Crystal, Symmetry, Case, lab value, Functional, Remark, Result
Ti2TaNbO8, Pm, under biaxial strain of +2.4% in the (100) plane, -, PBEsol, doubtful, electronic density of states near the Fermi level (within about 0.4 eV) 0.509 states/eV per atom
NbSn2, Fddd, +0.5% [010] uniaxial strain, -, PBE, -, electronic density of states near the Fermi level (within about 0.4 eV) 0.506 states/eV per atom
WVSn2S8, C2/m, +0.75% [010] uniaxial strain, -, LDA, -, electronic density of states near the Fermi level (within about 0.4 eV) 0.468 states/eV per atom
CoNiSi4, R-3m, -, -, r2SCAN, -, electronic density of states near the Fermi level (within about 0.4 eV) 0.187 states/eV per atom
W3VS7Se, P3m1, -, -, LDA, -, electronic density of states near the Fermi level (within about 0.4 eV) 0.216 states/eV per atom; degree of spin polarisation around E_F -4.32 %; maximum spin magnetic moment on a single atom 0.349 Bohr magnetons
NbW3S8, P-6m2, -1.2% biaxial strain in the (0001) plane, -, PBE+D3(BJ), "doubtful: the average over energy may be far from the value at the Fermi level itself, and can even change the other way", electronic density of states near the Fermi level (within about 0.4 eV) 0.189 states/eV per atom
HfNb3O8, Pmmm, under biaxial strain of +1.6% in the (001) plane, -, LAK, -, electronic density of states near the Fermi level (within about 0.4 eV) 0.443 states/eV per atom
FeTe, Cmme, under biaxial strain of -2.4% in the (001) plane, "unstrained FeTe (P4/nmm): ordered moment 2 μB (for Fe, approximate value, slight excess Fe, neutron diffraction)", LDA, -, electronic density of states near the Fermi level (within about 0.4 eV) 0.843 states/eV per atom; maximum spin magnetic moment on a single atom 1.744 Bohr magnetons
TaNbN2, P3m1, at 5 GPa, -, PBEsol, -, electronic density of states near the Fermi level (within about 0.4 eV) 0.301 states/eV per atom
Ni, Fm-3m, no spin, -, LDA, "doubtful: the average over energy may be far from the value at the Fermi level itself, and can even change the other way", electronic density of states near the Fermi level (within about 0.4 eV) 2.175 states/eV per atom
TiCoSi, Pnma, -, -, LDA (VWN), -, electronic density of states near the Fermi level (within about 0.4 eV) 0.748 states/eV per atom
SnGe3, Cm, "[001], [100] shear strain component = +4.5%", -, PBE, -, electronic density of states near the Fermi level (within about 0.4 eV) 0.112 states/eV per atom; energy difference ΔE with respect to the unstrained lattice 5.122 meV per atom; stress in shear 1.301 GPa
TaW2O8, Amm2, -0.8% [010] uniaxial strain, -, PBEsol, -, "electronic density of states near the Fermi level (within about 0.4 eV) 0.201 states/eV per atom; energy difference ΔE with respect to the unstrained lattice 1.037 meV per atom; σ (uniaxial, tension positive) -3.269 GPa"
InMn2AlSn2, P4mm, "AFM, alternating (110) planes", -, LDA, -, electronic density of states near the Fermi level (within about 0.4 eV) 0.665 states/eV per atom; maximum spin magnetic moment on a single atom 2.840 Bohr magnetons; E − E_FM (FM-initialized reference) 59.02 meV per Mn atom
Ba2Fe4S3Se3, Amm2, "[010], [001] shear strain component = +4.5%", -, r2SCAN, doubtful, electronic density of states near the Fermi level (within about 0.4 eV) 0.536 states/eV per atom
Al2NP, P3m1, -, -, rev-vdW-DF2, -, electronic density of states near the Fermi level (within about 0.4 eV) 0.156 states/eV per atom
Mn2AsCl, P4mm, under biaxial strain of -1.2% in the (001) plane, -, PBE, doubtful, electronic density of states near the Fermi level (within about 0.4 eV) 0.269 states/eV per atom
Nb3WSe8, Cmmm, at 6 GPa, -, r2SCAN, -, electronic density of states near the Fermi level (within about 0.4 eV) 0.581 states/eV per atom
TaNbCo4, P-6m2, -, -, PBE, -, electronic density of states near the Fermi level (within about 0.4 eV) 1.430 states/eV per atom; degree of spin polarisation around E_F -6.11 %; maximum spin magnetic moment on a single atom 0.496 Bohr magnetons
Zr2HfSnTe8, P2/m, -, -, r2SCAN, -, electronic density of states near the Fermi level (within about 0.4 eV) 0.363 states/eV per atom
Pt3NiGe2Si2, Pm, -, -, r2SCAN, -, electronic density of states near the Fermi level (within about 0.4 eV) 0.279 states/eV per atom
SnPt2Sb2Te6, R3m, -, -, r2SCAN+rVV10, -, electronic density of states near the Fermi level (within about 0.4 eV) 0.431 states/eV per atom
HfZr2WCl12, R-3m, -, -, r2SCAN, doubtful, electronic density of states near the Fermi level (within about 0.4 eV) 0.423 states/eV per atom
Cu2In2HfSnO8, Imm2, -, -, PBEsol, -, electronic density of states near the Fermi level (within about 0.4 eV) 0.273 states/eV per atom; degree of spin polarisation around E_F -29.76 %; maximum spin magnetic moment on a single atom 0.147 Bohr magnetons